Task: estimate the r2SCAN with half a core hole result for an O atom (neighbours Ga at 1.85 Å (which has 4 O), In at 2.12 Å (5 O), In at 2.15 Å (5 O); 3.6 Å from the defect) at an O vacancy (charge 0; the missing O was bonded to 3 In and 1 Ga; nearest metals Ga at 1.4 Å, In at 1.9 Å, In at 2.2 Å, In at 2.6 Å and Ga at 3.4 Å) in amorphous InGaZnO4 (remark: such values missed their lab check; a learned potential made the glass).
Answer: O K-edge XANES onset shift (same atom, with defect minus without) -0.10 eV and defect-induced shift of the same atom's O K-edge absorption centroid 0.37 eV